DFT results

crystal, symmetry, functional, result
Cl1 Gd1 O3 Se1, No. 62, DFT (r2SCAN), electric field gradient V_zz at Gd -10.8 ×10²¹ V/m²; asymmetry parameter of the electric field gradient at Gd 0.50; Gd quadrupolar coupling magnitude 332 MHz; highest NQR transition frequency for Gd 173 MHz; electric field gradient V_zz at Se -35.9 ×10²¹ V/m²; asymmetry parameter of the electric field gradient at Se 0.16
Ge2 La1 Ni1, No. 63, DFT (r2SCAN), interband ε_2 at 3 eV 13; interband ε_2 at 5 eV 9.8
Cs2 I6 O18 Ti1, No. 148, r2SCAN shifted to the HSE06 gap, "refractive index for 589 nm light polarised normal to the c axis 2.03; n (E ∥ c, λ = 589 nm) 2.09"
Rh2 S1 Y6, No. 14, DFT (r2SCAN), formation enthalpy -0.90 eV/atom